DFT results

Calculations on one extra Cu atom in phosphosilicate glass whose P:Si atomic ratio is 1:8 (defect charge -1, EF at mid-gap, mean over cells (lowest-energy site in each)) with DFT-r2SCAN (remark: not checked against measurements; the glass is a bond-switching model) yield a solution energy relative to bulk Cu of 2.75 eV and a solution energy (atomic Cu reference) of -1.14 eV. Calculations on the reaction O-H* + HfCp2Cl2 → O-Hf(C5H5)Cl2* + CpH (HfCp2Cl2 = dichlorobis(cyclopentadienyl)hafnium) on amorphous Ta2O5 with 4.7 OH per nm² (1.27 nm² cell) with ωB97M-V//r²SCAN+rVV10 (remark: not checked against measurements; one patch of a glass that a learned potential made; the slab has a lower form) yield a reaction energy with the products still adsorbed, referenced to the separated reactants of -1.40 eV, an overall reaction energy, separated reactants to separated products of -0.76 eV and a ΔE_des (gaseous product) of 0.64 eV. With scalar-relativistic LDA, we obtain for a single gas-phase pair of neutral Be and K atoms (ΔE = E_pair − ΣE_atom, lowest electronic state identified) (remark: not checked against measurements) an interatomic potential energy U(r) at r = 1.3 Å of 9.662 eV, an interatomic potential energy U(r) at r = 1.4 Å of 7.211 eV, an interatomic potential energy U(r) at r = 1.5 Å of 5.569 eV, an interatomic potential energy U(r) at r = 1.6 Å of 4.395 eV, an interatomic potential energy U(r) at r = 1.8 Å of 2.761 eV and an interatomic potential energy U(r) at r = 2 Å of 1.653 eV. Calculations on MoF₂* on Si-terminated Mo₃Si(110) with rev-vdW-DF2 yield a q_ads (Bader) of -0.10 e, an adsorbate-induced work function change, one adsorbate per 1.35 nm² of 0.55 eV and a harmonic ν_max of the adsorbate of 577 cm^-1. With PBEsol on r²SCAN+rVV10 geometries, we obtain for rutile TiO₂ with 1 Ti replaced by Si in a supercell of 8 formula units ((101) film coherently strained to RuO₂, space group P-1, ideal rutile axes) (remark: not checked against measurements) an average BEC of Ti along a of 6.05 e, an average Ti Born charge Z* parallel to b of 5.83 e, a ⟨Z*cc⟩ of Ti of 7.22 e, an average BEC of Si along a of 4.76 e, an average Si Born charge Z* parallel to b of 4.64 e and a ⟨Z*cc⟩ of Si of 5.31 e. With transition-state theory on CCSD(T)//PBE0-D3(BJ), we obtain for the gas-phase reaction CoCp(CO)2 + HF → CoF(CO)2 + CpH (remark: not checked against measurements; the saddle lies below the separated products; a ground state's spin is unsure; a large T1 diagnostic; the products need a change of spin; the barrier from the reactants' complex may be much higher) a log10 of the rate per molecule in s⁻¹ at a co-reactant partial pressure of 100 Pa and 200 °C of -15.0, a log10 of the rate per molecule in s⁻¹ at a co-reactant partial pressure of 100 Pa and 300 °C of -11.9 and a log10 of the rate per molecule in s⁻¹ at a co-reactant partial pressure of 100 Pa and 400 °C of -9.7. With optB88-vdW//rev-vdW-DF2, we obtain for CH₃C(CH)CC(CH₂)CH₃* → CH₃C(CH)CC(CH)CH₃* + H* on Ru(10-11) (remark: not checked against measurements) a ΔE of reaction with adsorbates at infinite separation of -0.37 eV. Calculations on magnesium-doped ZrO₂ in the polar Pca2_1 phase, Mg on 3.12% of cation sites with compensating V_O on 1.56% of O sites ((001) film, in-plane biaxial strain -1%, a single quasi-random Zr₃₁MgO₆₃ configuration, best (lowest) unconstrained path found for reversing P in 32 f.u.) with DFT (LDA) (remark: not checked against measurements; the path passes a structure below both polar states) yield a ferroelectric switching barrier of 30.1 meV per formula unit. With LAK ΔSCF on r²SCAN geometries, we obtain for a Zn atom (neighbours O at 1.88, 1.93 and 2.16 Å; H at 1.67 Å; nearest metal In at 3.00 Å; 1.67 Å from the defect) at interstitial H (charge -1; as H on metal; nearest metals Zn at 1.7 Å, Zn at 1.9 Å, In at 2.2 Å, Zn at 2.7 Å and Ga at 3.5 Å) in a-In–Ga–Zn–O with cation ratio In:Ga:Zn = 1:1:2 (remark: not checked against measurements; a learned potential made the glass; usually not the lowest form at this charge; without the cell's charged background, about 0.2 eV higher per unit of positive charge) a ΔBE(Zn 2p) relative to the Zn mean in the defect-free film of -0.05 eV. Calculations on the etch step Br2(g) → Br (near the surface, with no covalent bond to it) + Br (on its neighbour Si), with none of the surface's bonds parted, where Br isn't free, but shares its unpaired electron with Br, 2.9 Å away (the first reaction of Br2 near the Si-Si back bond of (*Si)2(*SiBr)SiBr) on silicon (100)-(2×1) with a single bromine on each dimer atom (simulation cell with a 1.18 nm² cross-section parallel to the surface) with r²SCAN+rVV10 (remark: not checked against measurements; a structure isn't fully relaxed) yield an energy of the product relative to the separated reactants of 1.21 eV. With RPBE, we obtain for near-interface trivalent silicon (two Si back bonds, one O back bond), SiO₂ on Si(001) (1.2 Å into the Si from interface 1, total charge 0, reaction: Si• + NH3 → Si-NH2 + H) (remark: one path at one site in one model; the released atom ends up bonded, not free; an end point may not be fully relaxed; the path dips below its end; not checked against measurements) an energy of the final state relative to the initial state of -0.24 eV. Calculations on Ta solute at the Σ9(221)[1-10] STGB in fcc Cu (area per solute atom of 0.77 nm²) with RPBE (remark: only its sign in r2SCAN was checked against measurements) yield a free-surface minus interface segregation energy per solute atom (Rice-Wang, negative = embrittling), with the most stable site on either fracture surface of -0.10 eV. With transition-state theory on HSE06-D3(BJ)//r²SCAN+rVV10, we obtain for the reaction Ru(PhEt)(Et-chd) → RuC8H12(H)* + C8H10* (addition of the surface's N-H to its Et-chd ligand and its Ru, with what it took from the surface in brackets, in which further bonds part too; Ru(PhEt)(Et-chd) = (1-ethyl-1,4-cyclohexadiene)(ethylbenzene)ruthenium) on β-Si3N4(0001) with 6.0 OH and 6.0 NH per nm² (1.50 nm² cell, gas at 10 Pa) (remark: r2SCAN+rVV10 missed its lab check on sticking probabilities; a by-product's leaving isn't counted; a higher saddle may lie on the way; a lower path may exist; a spin crossing wasn't calculated; other bonds change too; the path runs on past a lower product; the product can fall back, so it assumes a further step that takes 1 s; the slab has a lower form; with estimated vibrations) a log10 of the net rate per site in s⁻¹ at 150 °C, for this reaction in the absence of competing ones of -25.0, a log10 of the net rate per site in s⁻¹ at 250 °C, for this reaction in the absence of competing ones of -23.2, a log10 of the net rate per site in s⁻¹ at 350 °C, for this reaction in the absence of competing ones of -22.0 and a log10 of the net rate per site in s⁻¹ at 450 °C, for this reaction in the absence of competing ones of -21.1. Calculations on acid hydrolysis of the Sn–N bond by aqueous H₃O⁺ in the Sn(OH)₃-NHSn(OH)₃ cluster model of an oxidized tin nitride surface (3 more waters included explicitly, 1 mol dm⁻³ etchant, proceeds by hydrolysis) with r²SCAN-D4/SMD//B3LYP-D4 (remark: this method missed its lab check; rough, as its top isn't a saddle; the metal has fewer neighbors than in many solids, so may react far more easily than its film; the metal may hold too few waters; ωB97M-V's barriers on metals are below measured ones; forms with a further bridge, which can be much lower, were left out) yield a maximum Gibbs energy rise from the reactants or any minimum to a later transition state at 25 °C of 55.0 kJ mol⁻¹ and a decadic logarithm of the Eyring–Polanyi rate per bond in s⁻¹ at 25 °C with etchant at 1 mol dm⁻³ of 3.1. With DFT-r2SCAN, we obtain for an O atom (bonded to 2 In and 2 Zn; to 2 In and 1 Zn without the defect; 2.57 Å from the defect) at interstitial H (charge -1; as H on metal; nearest metals In at 1.9 Å, Zn at 1.9 Å, Zn at 3.0 Å, In at 3.1 Å and In at 3.3 Å) in amorphous In-Ga-Zn oxide (In:Ga:Zn = 5:1:6) (remark: not checked against measurements; a learned potential made the glass; usually not the lowest form at this charge; without the cell's charged background, about 0.2 eV higher per unit of positive charge; with the core hole its sign may differ) an initial-state O 1s core-level binding energy shift relative to the O average in the defect-free film of -0.68 eV and an O 1s BE shift (initial state only, same atom, defective minus pristine) of 0.02 eV. Calculations on a 6-atom Pd cluster on monolayer h-BN (lowest flat-lying form) with r²SCAN+rVV10 (remark: the flat form may be barely stable, or a saddle) yield a d_min(Pd-Pd) in the cluster of 2.56 Å, a shortest bond length to surface B of 2.32 Å, a Bader charge transfer from the cluster to the support (positive when the cluster loses electrons) of 0.09 e, a ms of the cluster (Hirshfeld, net) of 1.8 μB and an E_adh, frozen free-cluster reference (positive = bound) of 2.60 eV. Calculations on wurtzite Al₀.₆₇Sc₀.₃₃N containing 8.33 at.% lanthanum relative to total cations ((0001) film, +1% biaxial strain, one Al₂₈Sc₁₆La₄N₄₈ SQS) with r²SCAN+rVV10 yield a mean BEC of Al perpendicular to c of 2.68 e, a Z*33(Al), mean, with axis 3 along c of 2.76 e, a mean BEC of Sc perpendicular to c of 3.04 e, a Z*33(Sc), mean, with axis 3 along c of 3.36 e, a mean BEC of La perpendicular to c of 3.82 e and a Z*33(La), mean, with axis 3 along c of 3.75 e. Calculations on the gas-phase reaction HfCl3(NHEt) → HfHCl3 + HN=CHMe with r²SCAN-D4//PBE0-D3(BJ) (remark: not checked against measurements) yield an enthalpy change of the reaction at 298 K of 226.1 kJ mol⁻¹. With HSE06 + Boltzmann transport with a constant mean free path, we obtain for Ca5Pd2 in C2/c (r2SCAN structure, axes b < c < a) (remark: not checked against measurements) a transverse orbital magnetoresistance ratio averaged over three axes for field times mean free path of 100 T nm of 5.4 %, a transverse orbital magnetoresistance ratio averaged over three axes for field times mean free path of 1000 T nm of 100 %, an orbital Δρ∥/ρ0 averaged over three axes at Bℓ = 100 T·nm of 3.2 % and an orbital Δρ∥/ρ0 averaged over three axes at Bℓ = 1000 T·nm of 53 %. Calculations on an O atom (bonded to 2 In and 2 Zn; 2.95 Å from the defect) at interstitial H (charge -1; as a hydroxyl; nearest metals Ga at 2.2 Å, Zn at 2.2 Å, Ga at 2.5 Å, Zn at 2.6 Å and In at 3.1 Å) in a-In–Ga–Zn–O with cation ratio In:Ga:Zn = 4:2:3 with LAK on r²SCAN geometries (remark: such values missed their lab check; a learned potential made the glass; metals trap two of the electrons, and in HSE06 such forms are almost never as stable as charge +1; includes a lasting rearrangement of the glass) yield a ¹⁷O NMR quadrupolar coupling parameter C_Q of -2.36 MHz. With PBE0-D3(BJ)//ωB97X-D3(BJ), we obtain for gaseous RhF2Cl⁻ (doublet, anion of: chlorodifluororhodium) (remark: a ground state's spin is unsure) a change in electronic energy from doublet to quartet of 0.06 eV. Calculations on SiF adlayer on the W(110) surface (1.14 nm² of surface per periodic cell) with rev-vdW-DF2 yield a work function at a coverage of 0.9 per nm² of 5.31 eV, an adsorbate Bader charge, averaged over the adlayer, at 0.9 adsorbates/nm² of -0.32 e, a work function at a coverage of 2.6 per nm² of 5.83 eV, an adsorbate Bader charge, averaged over the adlayer, at 2.6 adsorbates/nm² of -0.30 e, a work function at a coverage of 5.3 per nm² of 6.17 eV and an adsorbate Bader charge, averaged over the adlayer, at 5.3 adsorbates/nm² of -0.20 e. With DFT-r2SCAN, we obtain for a free-standing 0.59 nm thick (001) film of NbAs (niobium arsenide) in #109 (4 atomic layers thick, inequivalent surfaces, Nb-terminated top covered by an ordered fluorine overlayer at 8.3 atoms nm⁻², T = 300 K, current ∥ the more conductive in-plane ⟨100⟩ axis) (remark: not checked against measurements; magnetic here, unlike the bulk, perhaps spuriously; functionals differ widely on its moments) a ballistic-limit G/W of 2.60 G₀/nm, a ballistic conductance per unit cross-sectional area of 0.342 ×10¹⁵ S/m², a ballistic conductance per unit area relative to bulk of 6.77, a CRTA conductivity divided by the bulk value at identical τ of 5.37, a majority-spin fraction of the ballistic conductance of 48 % and a ballistic conductance normalized to the clean-film value in the same crystallographic direction of 1.13. Calculations on rock-salt MgO ((111) film at +1% biaxial strain, space group R-3m, pseudocubic axes a ≤ b ≤ c, single domain at 0 K and fixed strain) with DFT-PBEsol (remark: not checked against measurements; r2SCAN+rVV10 misses the rise in permittivity seen in real (Be,Mg)O films) yield a relative permittivity normal to the film between −1 and +1 MV/cm of 10.6, a field-induced polarization perpendicular to the film at 1 MV/cm of 0.85 μC/cm² and an out-of-plane Wst at 1 MV/cm of 0.42 J/cm³.